Simulation summary

crystal & symmetry & system & theory & result \\
\hline
Al$_3$PAsSb & P3m1 & -4.5% equibiaxial strain in (0001) & LDA & mean atomic volume 21.9 Å3/atom \\
ordered Mg$_{0.5}$Zn$_{0.5}$O & Ima2 & - & PBE+D3(BJ) & E$_f$ -2.06 eV per atom \\